Computed values

B diffusion along the (21-31) twin boundary in hcp Ru / GGA-PBEsol (remark: the same calculation in r2SCAN missed its lab check) / E$_{seg}$ relative to the most stable bulk Ru site (negative = bound) -2.46 eV